DFT results

1. Zn at the Σ3 (112)[1-10] symmetric tilt grain boundary in bcc W, substituting for W 1.4 Å from the boundary plane, one solute atom per 0.74 nm²: r2SCAN meta-GGA (remark: this method missed its lab check) impurity segregation energy with respect to the substitutional position in bulk W (negative = attractive) -0.34 eV